Relaxed structures from a DFT study of interstitial N in Zn2SnO4 (P4122)

They can include metastable forms and reference structures, such as a clean host or a free molecule. Learned potentials proposed many of the starting structures, and made any amorphous part.

A periodic cell (NO64Sn16Zn32, charge -3), relaxed in DD-RSH-CAM with forces of up to 0.13 eV/Å left:
113
Lattice="6.133 6.133 -8.6148 6.133 -6.133 -8.6148 -6.133 6.133 -8.6148" pbc="T T T"
O 6.012 4.619 -23.674
Zn 4.659 6.231 -23.63
O 4.526 3.22 -21.664
O 4.518 6.033 -21.574
O 7.68 3.186 -21.468
Zn 6.093 4.765 -21.536
O 2.89 4.644 -19.532
Sn 7.498 3.037 -19.412
O 6.139 4.529 -19.449
O 2.91 1.567 -19.291
O 9.035 1.593 -19.279
O 2.948 7.773 -19.283
Zn 4.436 4.472 -18.245
O 2.408 3.306 -17.461
O 7.415 2.78 -17.413
Zn 6.117 1.285 -17.256
Sn 3.161 1.482 -17.26
O 1.552 6.276 -17.313
O 1.615 9.105 -17.32
O 4.554 0.019 -17.176
O 1.6 0.173 -17.246
O 10.64 0.189 -17.214
Zn -0.003 1.344 -17.202
Sn 9.078 1.501 -17.204
O 4.548 6.198 -17.187
Sn 3.066 7.565 -17.239
O 4.777 2.814 -17.095
Zn 1.3 4.498 -16.344
Sn -1.301 3.219 -15.356
O 3.241 1.577 -15.185
O 9.343 1.568 -15.178
O 3.184 7.717 -15.193
Sn 4.771 3.044 -15.074
Zn 4.785 6.06 -15.1
O -0.095 7.781 -15.125
Sn -1.463 9.257 -15.098
O 9.307 -1.577 -14.974
Zn 4.707 -0.008 -15.048
O 6.062 1.503 -15.047
O -0.125 1.574 -14.999
O 3.326 4.526 -14.955
O 6.156 4.511 -15.036
Zn -1.414 6.214 -14.994
O -0.043 4.727 -14.861
Zn 1.56 1.544 -14.013
Zn 7.734 1.572 -14.003
Zn 1.535 7.65 -14.001
O -1.555 3.213 -13.072
O 4.49 -2.962 -13.038
Zn 6.15 -1.396 -12.96
O 4.512 -0.105 -12.981
O 4.604 3.18 -13.007
O 4.594 6.028 -12.964
Sn 3.037 -1.475 -12.905
Sn 9.154 -1.472 -12.909
O 1.562 -0.101 -12.885
O 7.715 -0.06 -12.929
Sn -3.005 4.659 -12.913
Zn -0.003 4.733 -12.887
Sn 3.114 4.656 -12.949
Zn 6.19 4.744 -12.946
O 1.642 6.03 -12.864
O -1.567 6.074 -12.895
O 7.697 -2.921 -12.769
O 1.657 3.172 -12.813
O 7.747 3.214 -12.794
Zn 4.606 1.526 -11.851
Zn -1.53 1.586 -11.925
Zn -1.611 7.708 -11.846
Zn 4.576 7.667 -11.838
O 6.193 -1.424 -10.977
O 2.846 -1.614 -10.893
O -3.171 4.549 -10.855
O 2.957 4.523 -10.884
Zn 1.373 -0.059 -10.753
Zn 7.551 0.063 -10.834
Sn 1.485 3.035 -10.78
O 0.12 4.515 -10.812
O 6.255 4.607 -10.782
Zn 1.435 6.122 -10.802
O 0.071 7.631 -10.838
O 0.106 1.561 -10.735
O 2.957 1.583 -10.657
O 6.232 1.637 -10.719
Sn 7.598 3.114 -10.749
Sn 7.423 -2.949 -10.53
Zn -1.526 4.542 -9.702
Zn 4.589 4.646 -9.7
Zn 4.704 -1.639 -9.56
O 1.597 0.069 -8.671
O 1.587 2.906 -8.723
O 1.574 6.148 -8.685
N 6.021 -2.837 -8.61
Zn 0.004 1.347 -8.62
Sn 3.071 1.444 -8.605
Zn 6.129 1.42 -8.617
O 4.575 0.151 -8.535
O -1.581 2.9 -8.509
O 4.522 2.985 -8.523
O 3.524 -2.731 -8.335
Zn 1.762 -1.681 -7.634
Zn -4.589 4.631 -7.53
Zn 1.538 4.554 -7.53
O 3.187 1.652 -6.558
O -0.095 1.557 -6.5
Sn -1.471 3.031 -6.456
O -2.946 4.523 -6.354
O -0.113 4.518 -6.42
O 3.273 -1.442 -6.277
Zn 1.537 1.574 -5.306
O 1.619 -0.104 -4.261
Zn 1.454 0.079 -2.213
O 0.128 1.565 -2.244

A periodic cell (NO64Sn16Zn32, charge -2, net moment 1 μB), relaxed in DD-RSH-CAM with forces of up to 0.13 eV/Å left:
113
Lattice="6.133 6.133 -8.6148 6.133 -6.133 -8.6148 -6.133 6.133 -8.6148" pbc="T T T"
O 6.037 4.542 -23.602
Zn 4.702 6.118 -23.631
O 4.557 3.198 -21.608
Sn 3.064 4.649 -21.457
Zn 6.151 4.72 -21.512
O 4.572 5.997 -21.527
O 7.731 3.199 -21.411
Zn 4.579 7.672 -20.474
Sn 7.597 3.053 -19.365
O 6.237 4.541 -19.394
O 2.907 4.569 -19.42
O 2.899 1.594 -19.286
O 6.225 1.568 -19.34
O 9.051 1.559 -19.265
O 2.952 7.806 -19.312
Zn 4.567 4.564 -18.282
O 1.601 9.12 -17.351
O 7.71 0.062 -17.278
Sn 3.111 1.306 -17.276
O 7.708 2.906 -17.322
O 1.61 6.401 -17.304
Sn 3.093 7.644 -17.274
O 4.627 0.025 -17.201
Zn 0.048 1.336 -17.16
Zn 6.15 1.414 -17.225
Sn 9.195 1.401 -17.197
O 4.562 6.243 -17.194
Zn -0.001 7.56 -17.223
O 10.691 0.044 -17.146
O 1.673 2.557 -17.108
O 4.569 2.886 -17.142
Zn 1.472 4.576 -16.187
Zn 7.671 4.576 -16.162
Zn 1.531 10.686 -16.127
O 3.265 1.508 -15.167
O 3.2 7.728 -15.204
Zn 4.71 0.01 -15.089
O 9.325 1.544 -15.134
O 6.059 1.586 -15.129
Sn -1.457 3.048 -15.06
Sn 4.653 3.044 -15.109
O 6.009 4.548 -15.057
Zn -1.384 6.121 -15.091
Zn 4.715 6.133 -15.1
O -0.097 7.725 -15.1
O -0.117 1.536 -15.038
O 3.166 4.526 -15.003
Sn -1.463 9.202 -15.041
O 9.328 -1.603 -14.927
O -0.13 4.549 -14.88
Zn 1.586 1.514 -14.028
Zn 7.696 1.592 -14
Zn 1.556 7.69 -14
Zn 6.231 -1.281 -13.142
O 4.492 -0.03 -13.057
O 4.532 3.21 -13.055
O -1.639 3.188 -13.012
Sn 3.053 4.673 -12.952
O 4.531 6.04 -12.997
O -1.607 6.063 -12.963
Sn 3.101 -1.459 -12.897
O 1.594 -0.112 -12.851
O 7.816 -0.024 -12.922
Zn 6.116 4.736 -12.945
Zn -0.028 4.752 -12.895
O 1.585 6.046 -12.877
O 1.621 3.171 -12.827
O 7.696 3.243 -12.825
O 7.755 -2.933 -12.746
Zn 4.587 1.542 -11.873
Zn -1.607 7.69 -11.811
Zn 4.577 7.679 -11.841
O 6.109 -1.353 -11.294
O 2.938 4.534 -10.889
O -3.185 4.561 -10.901
O 2.949 -1.605 -10.846
Zn 1.407 -0.011 -10.757
Zn 7.438 0.031 -10.77
Sn 1.468 3.053 -10.791
Sn 7.583 3.119 -10.769
O 0.108 4.542 -10.84
O 6.212 4.593 -10.849
Zn 1.41 6.137 -10.78
O 6.181 -4.527 -10.704
O 0.1 1.58 -10.722
O 2.939 1.594 -10.655
O 6.2 1.658 -10.734
Sn 7.389 -2.892 -10.577
Zn 4.664 -1.509 -9.709
Zn -1.541 4.552 -9.735
Zn 4.605 4.587 -9.693
N 6.439 -1.854 -9.062
O 1.576 0.102 -8.656
O 1.585 2.947 -8.732
O -4.528 6.068 -8.713
Zn 0.006 1.394 -8.611
Sn 3.049 1.487 -8.591
O 4.517 0.177 -8.525
O -1.563 2.946 -8.511
O 4.528 2.967 -8.482
O 4.442 -3.315 -8.431
Zn 1.583 4.577 -7.533
O -0.086 1.587 -6.505
O 3.172 1.63 -6.541
Sn -1.466 3.051 -6.451
O -0.096 4.544 -6.463
O 3.175 -1.601 -6.363
O -2.935 4.519 -6.35
Zn 1.542 1.605 -5.314
O -1.661 3.143 -4.439
Sn 3.054 -1.437 -4.326
O 1.556 -0.088 -4.283
Zn 1.385 0.086 -2.196

A periodic cell (NO64Sn16Zn32, charge +1), relaxed in DD-RSH-CAM with forces of up to 0.13 eV/Å left:
113
Lattice="6.133 6.133 -8.6148 6.133 -6.133 -8.6148 -6.133 6.133 -8.6148" pbc="T T T"
Zn 4.758 6.143 -23.709
O 6.058 4.571 -23.631
O 4.552 3.219 -21.638
O 4.523 6.037 -21.644
Zn 6.137 4.759 -21.502
O 7.738 3.201 -21.438
Zn 4.139 7.734 -20.808
O 2.956 4.549 -19.497
Sn 7.599 3.014 -19.4
O 6.284 4.526 -19.414
O 2.936 1.602 -19.278
O 6.219 1.563 -19.336
O 9.071 1.563 -19.282
O 2.885 7.725 -19.296
Zn 4.611 4.594 -18.304
O 1.583 0.102 -17.28
O 7.718 0.074 -17.279
O 1.603 2.942 -17.329
O 7.734 2.908 -17.345
O 1.606 6.237 -17.286
O 1.618 9.072 -17.339
O 4.552 0.09 -17.18
O 10.702 0.103 -17.169
Zn 0.014 1.414 -17.231
Zn 6.132 1.39 -17.232
Sn 9.202 1.437 -17.228
Sn 3.073 1.457 -17.227
Zn 0.03 7.536 -17.226
Sn 3.094 7.587 -17.236
O 4.545 2.934 -17.125
O 4.572 6.216 -17.108
Zn 1.564 4.6 -16.161
Zn 7.685 4.528 -16.128
O 3.2 1.597 -15.176
O 9.338 1.622 -15.183
O 3.205 7.744 -15.182
Zn 4.731 0.006 -15.081
O -0.092 1.611 -15.118
O 6.034 1.581 -15.134
Sn -1.447 3.113 -15.128
Sn 4.679 3.07 -15.08
Zn -1.381 6.154 -15.073
O -0.081 7.73 -15.137
Sn -1.432 9.219 -15.069
O 3.202 -1.582 -14.981
O 3.206 4.547 -14.968
O -0.077 4.582 -15.044
O 6.041 4.554 -15.016
Zn 4.687 6.128 -15.026
Zn 1.55 1.552 -13.997
Zn 7.654 1.555 -14.03
Zn 1.552 7.686 -14.007
O -1.637 3.28 -13.112
O 4.539 -2.918 -13.031
O 4.548 -0.088 -12.971
O 4.539 3.206 -13.025
O 4.551 6.048 -12.959
O -1.577 6.066 -12.979
Sn 3.067 -1.454 -12.94
Sn 9.19 -1.464 -12.94
Zn 6.132 -1.387 -12.919
O 7.726 -0.073 -12.882
Sn 3.071 4.696 -12.929
Zn 6.13 4.742 -12.922
Zn -0.002 4.757 -12.932
O 1.583 6.048 -12.872
O 7.726 -2.918 -12.808
O 1.588 -0.075 -12.806
O 1.615 3.22 -12.815
O 7.745 3.199 -12.821
Zn 4.596 1.551 -11.864
Zn -1.549 7.693 -11.846
N -0.201 1.847 -11.155
O 2.993 -1.655 -10.876
O -3.194 4.538 -10.891
O 2.974 4.558 -10.864
Sn 7.603 -3.051 -10.757
O 6.249 -1.561 -10.822
Zn 7.525 0.017 -10.772
Sn 1.53 3.146 -10.759
Sn 7.57 3.089 -10.767
O 0.103 4.566 -10.811
O 6.229 4.577 -10.821
Zn 1.395 6.147 -10.774
O 6.235 -4.532 -10.719
O 6.206 1.603 -10.716
Zn 1.665 -0.179 -10.65
O 2.873 1.557 -10.649
O -0.254 0.854 -10.488
Zn 4.639 -1.549 -9.685
Zn -1.553 4.595 -9.694
Zn 4.622 4.611 -9.675
O 1.533 2.858 -8.731
O 1.641 0.06 -8.612
O 4.58 0.106 -8.58
Sn 3.102 1.459 -8.589
O 4.544 -3.202 -8.537
O -1.545 2.902 -8.522
O 4.53 2.951 -8.509
Zn 0.101 1.293 -8.324
Zn -4.584 4.595 -7.548
Zn 1.537 4.587 -7.529
O 3.212 1.613 -6.555
Sn -1.459 3.078 -6.46
O 3.2 -1.549 -6.39
O -0.097 1.584 -6.399
O 3.19 4.521 -6.373
O -0.095 4.555 -6.413
Zn 1.579 1.567 -5.336
Sn 3.052 -1.406 -4.335
O 1.567 -0.075 -4.25
Zn -1.529 1.562 -3.231
Zn 1.406 0.019 -2.149

A periodic cell (NO64Sn16Zn32, charge +1, net moment 2 μB), relaxed in DD-RSH-CAM with forces of up to 0.18 eV/Å left:
113
Lattice="6.133 6.133 -8.6148 6.133 -6.133 -8.6148 -6.133 6.133 -8.6148" pbc="T T T"
Zn 4.762 6.139 -23.706
O 6.052 4.562 -23.632
O 4.545 3.207 -21.642
O 4.518 6.027 -21.639
Zn 6.133 4.748 -21.501
O 7.738 3.197 -21.436
Zn 4.099 7.707 -20.814
O 2.948 4.543 -19.498
Sn 7.595 3.022 -19.394
O 6.259 4.505 -19.421
O 2.935 1.595 -19.274
O 6.22 1.565 -19.333
O 9.076 1.575 -19.276
O 2.88 7.715 -19.293
Zn 4.602 4.578 -18.301
O 1.583 0.096 -17.276
O 7.725 0.081 -17.274
O 1.602 2.937 -17.328
O 7.736 2.915 -17.338
O 1.59 6.233 -17.284
O 1.613 9.065 -17.335
O 4.553 0.081 -17.18
O 10.707 0.107 -17.16
Zn 0.018 1.414 -17.223
Zn 6.132 1.385 -17.232
Sn 9.206 1.446 -17.22
Sn 3.073 1.45 -17.222
Zn 0.017 7.533 -17.23
Sn 3.088 7.578 -17.232
O 4.546 2.924 -17.123
O 4.542 6.189 -17.104
Zn 1.561 4.594 -16.159
Zn 7.686 4.54 -16.134
O 3.2 1.595 -15.17
O 9.339 1.617 -15.173
O 3.201 7.741 -15.181
Zn 4.727 0.002 -15.08
O -0.087 1.607 -15.107
O 6.032 1.575 -15.133
Sn -1.444 3.103 -15.116
Sn 4.679 3.068 -15.08
Zn -1.385 6.149 -15.073
O -0.09 7.725 -15.14
Sn -1.442 9.215 -15.073
O 3.202 -1.585 -14.98
O 3.207 4.545 -14.974
O 6.048 4.548 -15.019
O -0.078 4.576 -15.031
Zn 4.696 6.124 -15.041
Zn 1.547 1.557 -13.973
Zn 7.648 1.552 -14.031
Zn 1.548 7.694 -14.011
O -1.633 3.251 -13.089
O 4.542 -2.922 -13.028
O 4.546 -0.089 -12.967
O 4.549 3.212 -13.025
O -1.571 6.055 -12.973
O 4.571 6.061 -12.972
Sn 3.067 -1.461 -12.939
Sn 9.182 -1.48 -12.939
Zn 6.129 -1.391 -12.919
O 7.726 -0.076 -12.881
Sn 3.09 4.716 -12.942
Zn 6.139 4.741 -12.926
Zn 0.013 4.762 -12.927
O 1.595 6.06 -12.877
O 7.717 -2.93 -12.81
O 1.588 -0.085 -12.817
O 1.641 3.242 -12.801
O 7.75 3.191 -12.817
Zn 4.596 1.556 -11.868
Zn -1.548 7.688 -11.841
N -0.161 1.905 -11.177
O 2.98 -1.641 -10.874
O -3.184 4.531 -10.884
O 3.012 4.598 -10.869
Sn 7.601 -3.056 -10.757
O 6.241 -1.569 -10.821
Zn 7.515 0.009 -10.769
Sn 7.573 3.085 -10.763
Sn 1.577 3.201 -10.753
O 0.138 4.594 -10.806
O 6.238 4.577 -10.821
Zn 1.411 6.175 -10.781
O 6.235 -4.538 -10.713
Zn 1.619 -0.166 -10.69
O 2.864 1.584 -10.661
O 6.203 1.6 -10.717
O -0.209 0.908 -10.488
Zn 4.627 -1.551 -9.686
Zn -1.534 4.578 -9.696
Zn 4.642 4.617 -9.665
O 1.536 2.881 -8.745
O 1.613 0.073 -8.639
O 4.563 0.103 -8.582
Sn 3.086 1.458 -8.598
O 4.548 -3.199 -8.527
O -1.548 2.896 -8.518
O 4.523 2.949 -8.513
Zn 0.056 1.307 -8.367
Zn -4.584 4.59 -7.543
Zn 1.535 4.595 -7.525
O 3.203 1.604 -6.564
Sn -1.46 3.075 -6.458
O 3.204 -1.556 -6.38
O -0.095 1.582 -6.423
O 3.185 4.52 -6.372
O -0.096 4.554 -6.411
Zn 1.571 1.558 -5.346
Sn 3.059 -1.417 -4.324
O 1.575 -0.081 -4.249
Zn -1.525 1.564 -3.227
Zn 1.412 0.017 -2.147

A periodic cell (NO64Sn16Zn32, charge +2, net moment 1 μB), relaxed in DD-RSH-CAM with forces of up to 0.14 eV/Å left:
113
Lattice="6.133 6.133 -8.6148 6.133 -6.133 -8.6148 -6.133 6.133 -8.6148" pbc="T T T"
O 6.052 4.54 -23.601
Zn 4.758 6.119 -23.647
O 4.483 3.179 -21.636
O 4.556 6.009 -21.551
Zn 6.122 4.696 -21.502
O 7.72 3.168 -21.351
Zn 4.574 7.659 -20.463
O 2.883 4.539 -19.481
O 6.224 4.48 -19.39
O 2.714 1.639 -19.311
Sn 7.676 3.122 -19.309
O 2.925 7.747 -19.273
O 9.042 1.583 -19.244
O 6.362 1.399 -19.011
Zn 4.543 4.621 -18.312
O 1.678 0.112 -17.274
Sn 3.02 1.589 -17.28
O 7.78 2.923 -17.283
O 1.541 2.985 -17.323
O 1.558 6.248 -17.272
O 1.588 9.099 -17.327
O 7.823 0.06 -17.2
O 10.756 0.064 -17.161
Zn 0.029 1.385 -17.203
Sn 9.304 1.433 -17.197
O 4.532 6.245 -17.176
Sn 3.041 7.6 -17.223
O 4.536 2.952 -17.128
Zn 6.418 1.441 -16.904
Zn 1.52 4.632 -16.141
O 3.28 1.517 -15.25
O 9.371 1.575 -15.153
O 3.186 7.771 -15.18
O 5.979 -1.488 -15.074
O -0.064 1.563 -15.113
Sn -1.42 3.057 -15.051
Sn 4.669 3.105 -15.082
Zn -1.396 6.121 -15.104
Zn 4.721 6.167 -15.078
O -0.101 7.718 -15.105
Sn -1.458 9.205 -15.076
O 9.336 -1.591 -14.952
O 3.205 -1.528 -14.954
O 6.027 1.583 -15.039
O 3.181 4.532 -14.98
O -0.084 4.556 -14.999
O 6.029 4.572 -15.035
Zn 4.705 0.071 -14.829
Zn 1.546 1.514 -13.982
Zn 1.532 7.671 -13.984
Zn 7.74 1.549 -13.942
O -1.64 6.002 -13.071
O 4.528 -2.912 -13.032
O -1.601 3.189 -13.011
O 4.531 3.199 -13.042
O 4.535 6.046 -12.99
Sn 3.054 -1.461 -12.893
Zn 6.118 -1.387 -12.911
Sn 9.171 -1.447 -12.91
O 4.529 -0.083 -12.875
O 7.693 -0.084 -12.863
Sn 3.058 4.672 -12.935
Zn -0.002 4.772 -12.916
Zn 6.116 4.75 -12.922
O 7.666 -2.91 -12.83
O 1.567 -0.114 -12.842
O 1.622 3.167 -12.833
O 7.689 3.2 -12.821
O 1.588 6.048 -12.823
Zn -2.08 7.633 -12.15
Zn 4.562 7.68 -11.874
Zn 4.586 1.582 -11.794
O -3.203 4.535 -10.918
O 2.976 4.497 -10.875
Sn 7.458 -3.014 -10.773
O 2.953 -1.571 -10.836
O 6.17 -1.514 -10.813
Zn 7.521 0.031 -10.757
Sn 1.475 3.018 -10.791
Sn 7.577 3.083 -10.759
O 0.156 4.534 -10.846
O 6.231 4.578 -10.823
O 6.134 -4.53 -10.696
Zn 1.375 0.001 -10.749
O 0.077 1.57 -10.717
O 6.219 1.607 -10.699
Zn 1.621 6.001 -10.679
O 2.929 1.57 -10.647
N -0.986 7.079 -10.504
Zn -1.532 4.346 -9.919
Zn 4.62 4.563 -9.674
Zn 4.587 -1.518 -9.64
O -1.367 6.52 -9.34
O 1.564 0.091 -8.661
O 1.58 2.929 -8.726
Zn -0.012 1.403 -8.615
Zn 6.122 1.425 -8.602
Sn 3.05 1.455 -8.594
O 4.575 -3.2 -8.49
O 4.542 0.106 -8.536
O 4.534 2.929 -8.502
O -1.616 2.965 -8.53
Zn 1.552 -1.511 -7.513
Zn 1.562 4.541 -7.5
Zn -4.589 4.601 -7.521
O 3.173 1.615 -6.551
O -0.125 1.626 -6.531
Sn -1.476 3.115 -6.477
O 3.19 -1.643 -6.383
Zn 1.488 1.564 -5.417
Sn 3.023 -1.49 -4.359
O 1.577 -0.07 -4.276
Zn 1.338 0.034 -2.17

A periodic cell (NO64Sn16Zn32, atomic moments summing to 0.8 μB), relaxed in r2SCAN with forces of up to 0.18 eV/Å left:
113
Lattice="6.133 6.133 -8.6148 6.133 -6.133 -8.6148 -6.133 6.133 -8.6148" pbc="T T T"
Zn 4.707 6.138 -23.743
Zn 6.21 4.889 -21.754
O 4.514 6.143 -21.72
O 4.586 3.227 -21.607
O 7.678 3.254 -21.45
Sn 3.096 4.705 -21.517
O 5.957 5.308 -19.803
Sn 7.586 3.01 -19.378
O 2.874 4.564 -19.444
O 2.934 1.573 -19.277
O 9.088 1.575 -19.308
O 2.948 7.699 -19.29
N 5.947 4.233 -19.006
Zn 4.28 4.513 -18.048
O 7.711 0.04 -17.274
O 1.587 2.918 -17.304
O 7.735 2.884 -17.285
O 1.563 6.183 -17.269
O 1.571 9.054 -17.319
O 4.564 0.021 -17.16
O 10.701 0.052 -17.191
Sn 3.054 1.385 -17.199
Zn 6.132 1.35 -17.224
Sn 9.202 1.424 -17.227
Sn 3.049 7.577 -17.213
O 4.52 2.832 -17.058
O 4.529 6.2 -17.12
Zn 7.673 4.563 -16.187
Zn 1.548 4.566 -16.134
O 9.338 1.585 -15.169
Zn 4.766 -0.027 -15.07
O 3.208 1.535 -15.126
O 6.088 1.529 -15.103
O -0.059 1.575 -15.145
Sn -1.439 3.069 -15.076
Zn -1.384 6.127 -15.074
Zn 4.775 6.118 -15.068
O -0.062 7.698 -15.125
O 3.195 7.723 -15.143
Sn -1.44 9.188 -15.064
O -0.065 10.699 -15.097
Sn 4.708 3.016 -15.027
O 3.212 4.525 -14.99
O 6.072 4.536 -15.025
O -0.064 4.57 -15.017
Zn 7.714 1.534 -13.991
Zn 1.56 1.628 -14.027
Zn 1.55 7.713 -13.993
O 4.56 -2.95 -13.005
O 4.601 -0.08 -12.96
O 1.664 -0.004 -12.954
O -1.571 3.21 -13.008
O 4.559 3.203 -12.977
O -1.571 6.086 -12.976
O 4.586 6.066 -12.987
Sn 3.096 -1.444 -12.934
Zn 6.16 -1.394 -12.921
O 7.71 -0.075 -12.855
Sn -3.058 4.697 -12.928
Sn 3.071 4.714 -12.93
Zn 6.148 4.742 -12.924
Zn -0.001 4.774 -12.918
O 1.578 6.091 -12.877
O 7.733 -2.939 -12.83
O 1.585 3.236 -12.829
O 7.721 3.194 -12.844
Zn 4.607 1.545 -11.85
Zn -1.52 1.531 -11.846
Zn -1.546 7.699 -11.822
O 2.891 -1.55 -10.863
Zn 1.554 0.144 -10.869
O -3.199 4.548 -10.855
O 2.95 4.588 -10.852
Sn 7.556 -3.088 -10.764
O 6.173 -1.592 -10.818
Zn 7.499 -0.02 -10.759
Sn 7.587 3.047 -10.78
O 6.207 4.545 -10.825
O 0.06 4.594 -10.826
Zn 1.398 6.119 -10.764
O 6.198 -4.595 -10.71
O 2.966 1.627 -10.68
O 6.208 1.552 -10.71
O 0.088 1.662 -10.712
Sn 1.453 3.127 -10.747
O 0.076 7.619 -10.709
Zn 4.56 -1.56 -9.692
Zn -1.549 4.56 -9.697
Zn 4.601 4.556 -9.687
O 1.569 0.056 -8.714
Zn -0.012 1.344 -8.665
O 1.597 2.939 -8.687
O -4.582 6.169 -8.669
Zn 6.132 -4.758 -8.613
O 4.557 0.057 -8.564
Sn 3.061 1.438 -8.597
Zn 6.126 1.368 -8.614
O 4.559 -3.208 -8.537
O -1.575 2.916 -8.532
O 4.559 2.918 -8.523
Zn -4.542 4.554 -7.555
Zn 1.565 4.57 -7.519
O -0.044 1.546 -6.531
O 3.206 1.565 -6.533
Sn -1.415 3.043 -6.466
O 3.197 -1.575 -6.387
O -2.913 4.53 -6.382
O -0.05 4.545 -6.394
O 3.203 4.529 -6.368
Zn 1.559 1.549 -5.38
O 1.569 -0.068 -4.25
Zn -1.535 1.542 -3.239
Zn 1.392 -0.022 -2.154
